Calculated properties

| Formula | Space group | Case | Method | Remark | Mean atomic volume [Å3/atom] |
|---|---|---|---|---|---|
| Ba$_{2}$SnTiO$_{6}$ | Amm2, No. 38 | (001) in-plane biaxial strain of +0.5% | rigid-ion Morse (force field) | doubtful | 14 |